formula	functional	remark	reaction energy (each species adsorbed separately) [eV]
the reaction CH2C(C)C(CH2)CH2* → CH2C(C)C(CH)CH2* + H* on Ru(10-15)	RPBE//rev-vdW-DF2	not checked against measurements	-0.02
surface reaction CH2C_ads → CHC_ads + H_ads on single-crystal Mo(110)	RPBE//rev-vdW-DF2	not checked against measurements	-0.88
the reaction HCO* → CO* + H* on Si-terminated Mo3Si(110)	rev-vdW-DF2	not checked against measurements	-0.52
conversion of Ta(CH3)(NH)Cl2* + H* to Ta(NH)Cl2* + CH4* on the N termination of ε-TaN(10-11)	r2SCAN+rVV10//rev-vdW-DF2	this method puts whole depositions too far uphill	0.32